DFT results

Task: estimate the HSE06 on r2SCAN geometries result for a Zn atom (bonded to 4 O; 2.54 Å from the defect) at interstitial H (charge -1; as a hydroxyl; nearest metals Zn at 2.3 Å, Zn at 2.4 Å, Zn at 2.5 Å, Zn at 2.7 Å and Zn at 2.9 Å) in amorphous In-Zn oxide (In:Zn = 1:3) (remark: such values missed their lab check; a learned potential made the glass; it may ionize in a larger cell; metals trap two of the electrons, and in HSE06 such forms are almost never as stable as charge +1; includes a lasting rearrangement of the glass).
Answer: quadrupole coupling C_Q of ⁶⁷Zn -20.7 MHz

Task: estimate the r2SCAN result for a Zn atom (bonded to 5 O at 1.93 to 2.38 Å) in amorphous-phase InGaZnO4 (defect-free, melt-quenched sample 7) (remark: such values missed their lab check; a learned potential made the glass).
Answer: quadrupole coupling C_Q of ⁶⁷Zn 21.5 MHz and field-gradient asymmetry η 0.55

Q: What does r2SCAN give for a Zn atom (bonded to 4 O; 3.12 Å from the defect) at an O vacancy (charge 0; the missing O was bonded to 1 In, 1 Ga and 1 Zn; nearest metals In at 1.1 Å, Zn at 1.8 Å, Ga at 2.9 Å, Zn at 3.1 Å and Zn at 3.3 Å) in amorphous 1:1:4 indium-gallium-zinc oxide (remark: such values missed their lab check; a learned potential made the glass)?
A: The quadrupole coupling C_Q of ⁶⁷Zn is -12.8 MHz and the field-gradient asymmetry η is 0.73.

Q: What does LAK on r2SCAN geometries give for a Zn atom (bonded to 4 O at 1.88 to 2.06 Å) (the higher in coupling of 2 such) in amorphous 2:1:1 indium-gallium-zinc oxide (defect-free, melt-quenched sample 3) (remark: such values missed their lab check; a learned potential made the glass; the sign means little, as η is near 1)?
A: The quadrupole coupling C_Q of ⁶⁷Zn is 21.4 MHz.

Q: What does r2SCAN give for a Zn atom (bonded to 4 O at 1.92 to 2.06 Å) (the lower in coupling of 2 such) in amorphous indium-zinc oxide (1:5 In:Zn) (defect-free, melt-quenched sample 1) (remark: such values missed their lab check; a learned potential made the glass)?
A: The quadrupole coupling C_Q of ⁶⁷Zn is -20.0 MHz and the field-gradient asymmetry η is 0.62.

Q: What does HSE06 on r2SCAN geometries give for a Zn atom (bonded to 4 O; 2.75 Å from the defect) at interstitial H (charge -1; as a hydroxyl; nearest metals Zn at 2.4 Å, Zn at 2.4 Å, In at 2.6 Å, Zn at 2.7 Å and Zn at 2.7 Å) in amorphous 1:3:6 indium-gallium-zinc oxide (remark: such values missed their lab check; a learned potential made the glass; metals trap two of the electrons, and in HSE06 such forms are almost never as stable as charge +1)?
A: The quadrupole coupling C_Q of ⁶⁷Zn is 25.6 MHz.

Task: estimate the r2SCAN result for a Zn atom (bonded to 4 O; 2.42 Å from the defect) at interstitial H (charge -1; as H on metal; nearest metals In at 1.9 Å, Zn at 1.9 Å, Zn at 2.4 Å, In at 2.5 Å and Ga at 3.2 Å) in amorphous In-Ga-Zn oxide (In:Ga:Zn = 5:1:6) (remark: such values missed their lab check; a learned potential made the glass; usually not the lowest form at this charge).
Answer: quadrupole coupling C_Q of ⁶⁷Zn 11.1 MHz and field-gradient asymmetry η 0.70

Task: estimate the HSE06 on r2SCAN geometries result for a Zn atom (bonded to 4 O; 3.53 Å from the defect) at interstitial H (charge -1; as H on metal; nearest metals Zn at 1.7 Å, In at 1.9 Å, Ga at 2.9 Å, Zn at 3.4 Å and Zn at 3.5 Å) in amorphous 1:1:2 indium-gallium-zinc oxide (remark: such values missed their lab check; a learned potential made the glass; usually not the lowest form at this charge).
Answer: quadrupole coupling C_Q of ⁶⁷Zn -13.2 MHz